DFT results

With DFT (r2SCAN), we obtain for aluminum-site iron in rhombohedral perovskite LaAlO$_{3}$ (total spin moment of 4 μB in the +1 charge state and 5 μB in the 0 charge state) (remark: this method missed its lab check) a transition level above valence band (+1/0) of 0.91 eV and a transition level below conduction band (+1/0) of 3.48 eV.